We ran HSE06 on r2SCAN geometries on an O atom (bonded to 3 In and 1 Zn; 3.17 Å from the defect) at an O vacancy holding one H (charge +1; as H on metal; the missing O was bonded to 3 In and 1 Ga; nearest metals Ga at 1.9 Å, In at 2.2 Å, In at 2.4 Å, In at 2.6 Å and Zn at 3.3 Å) in InGaZnO4 (amorphous, low density, 5.53 g/cm³) (remark: such values missed their lab check; a learned potential made the glass; includes a lasting rearrangement of the glass) and found that its quadrupole coupling C_Q of ¹⁷O is -1.64 MHz.
We ran LAK on r2SCAN geometries on an O atom (bonded to 2 In and 2 Zn; 2.65 Å from the defect) at an O vacancy holding one H (charge -1; as H on metal; the missing O was bonded to 1 In, 1 Ga and 2 Zn; nearest metals In at 1.9 Å, Ga at 1.9 Å, Zn at 2.4 Å, Zn at 2.4 Å and Zn at 3.4 Å) in amorphous phase of In-Ga-Zn-O with 2:1:3 cation stoichiometry (remark: such values missed their lab check; a learned potential made the glass; it may ionize in a larger cell; metals trap two of the electrons, and in HSE06 such forms are almost never as stable as charge +1) and found that its quadrupole coupling C_Q of ¹⁷O is 2.33 MHz.
When an O atom (bonded to 3 In and 1 Ga; 3.73 Å from the defect) at interstitial H (charge -1; as a hydroxyl; nearest metals Zn at 2.4 Å, Zn at 2.5 Å, In at 2.8 Å, In at 2.9 Å and In at 2.9 Å) in amorphous In-Ga-Zn oxide (In:Ga:Zn = 2:2:1) is calculated with LAK on r2SCAN geometries (remark: such values missed their lab check; a learned potential made the glass; metals trap two of the electrons, and in HSE06 such forms are almost never as stable as charge +1; includes a lasting rearrangement of the glass), the quadrupole coupling C_Q of ¹⁷O is 1.04 MHz.
We ran HSE06 on r2SCAN geometries on an O atom (neighbours Ga at 1.88 Å (which has 4 O), Ga at 1.92 Å (4 O), Ga at 1.98 Å (4 O); 1.92 Å from the defect) at an O vacancy (charge +2; the missing O was bonded to 2 Ga and 2 Zn; nearest metals Ga at 1.8 Å, Ga at 2.4 Å, Zn at 2.5 Å, Zn at 2.8 Å and Zn at 2.8 Å) in amorphous Ga-Zn oxide (Ga:Zn = 1:1) (remark: such values missed their lab check; a learned potential made the glass; includes a lasting rearrangement of the glass) and found that its quadrupole coupling C_Q of ¹⁷O is 6.41 MHz and its field-gradient asymmetry η is 0.27.
When an O atom (bonded to 1 In and 2 Zn at 2.02 to 2.20 Å) in amorphous In-Ga-Zn oxide (In:Ga:Zn = 5:1:3) (defect-free, quenched sample 3) is calculated with r2SCAN meta-GGA (remark: such values missed their lab check; a learned potential made the glass), the quadrupole coupling C_Q of ¹⁷O is -2.12 MHz and the field-gradient asymmetry η is 0.34.
We ran LAK on r2SCAN geometries on an O atom (bonded to 1 In and 2 Zn at 1.89 to 2.09 Å) in amorphous phase of In-Ga-Zn-O with 5:1:6 cation stoichiometry (defect-free, quenched sample 3) (remark: such values missed their lab check; a learned potential made the glass) and found that its quadrupole coupling C_Q of ¹⁷O is 4.46 MHz.
We ran r2SCAN meta-GGA on an O atom (bonded to 2 In, 1 Ga and 1 Zn; 3.41 Å from the defect) at interstitial H (charge -1; as a hydroxyl; nearest metals Ga at 2.4 Å, Zn at 2.5 Å, Zn at 2.5 Å, Ga at 2.8 Å and In at 3.0 Å) in amorphous phase of In-Ga-Zn-O with 1:4:1 cation stoichiometry (remark: such values missed their lab check; a learned potential made the glass; it may ionize in a larger cell; metals trap two of the electrons, and in HSE06 such forms are almost never as stable as charge +1) and found that its quadrupole coupling C_Q of ¹⁷O is 1.92 MHz and its field-gradient asymmetry η is 0.72.
When an O atom (bonded to 1 In and 2 Zn; to 2 In and 1 Zn without the defect; 3.48 Å from the defect) at an O vacancy holding one H (charge -1; as H on metal; the missing O was bonded to 1 Ga and 3 Zn; nearest metals Zn at 1.7 Å, Zn at 1.8 Å, Zn at 2.3 Å, Ga at 2.8 Å and In at 3.5 Å) in amorphous phase of In-Ga-Zn-O with 1:2:1 cation stoichiometry is calculated with HSE06 on r2SCAN geometries (remark: such values missed their lab check; a learned potential made the glass; metals trap two of the electrons, and in HSE06 such forms are almost never as stable as charge +1), the quadrupole coupling C_Q of ¹⁷O is 5.90 MHz.
When an O atom (bonded to 4 In at 2.17 to 2.23 Å) in a-In2O3 (defect-free, quenched sample 2) is calculated with LAK on r2SCAN geometries (remark: such values missed their lab check; a learned potential made the glass), the quadrupole coupling C_Q of ¹⁷O is 2.46 MHz.
When an O atom (bonded to 3 In and 1 Ga; 2.99 Å from the defect) at interstitial H (charge -1; as a hydroxyl; nearest metals In at 2.5 Å, In at 2.6 Å, In at 2.7 Å, Zn at 2.8 Å and In at 2.8 Å) in amorphous In-Ga-Zn oxide (In:Ga:Zn = 3:1:1) is calculated with r2SCAN meta-GGA (remark: such values missed their lab check; a learned potential made the glass; metals trap two of the electrons, and in HSE06 such forms are almost never as stable as charge +1; includes a lasting rearrangement of the glass), the quadrupole coupling C_Q of ¹⁷O is -2.14 MHz and the field-gradient asymmetry η is 0.82.
We ran HSE06 on r2SCAN geometries on an O atom (bonded to 2 Ga and 1 Zn at 1.82 to 1.99 Å) in non-crystalline Ga-Zn oxide of metal composition Ga:Zn = 2:1 (defect-free, quenched sample 2) (remark: such values missed their lab check; a learned potential made the glass) and found that its quadrupole coupling C_Q of ¹⁷O is 6.39 MHz.
We ran HSE06 on r2SCAN geometries on an O atom (bonded to 3 In and 1 Ga at 1.87 to 2.22 Å) in amorphous In-Ga-Zn oxide (In:Ga:Zn = 4:2:3) (defect-free, quenched sample 3) (remark: such values missed their lab check; a learned potential made the glass) and found that its quadrupole coupling C_Q of ¹⁷O is -2.07 MHz.